Simulation summary

- monoclinic barium metaphosphate (space group C2/c): hybrid DFT (HSE06) calculated band gap 7.2 eV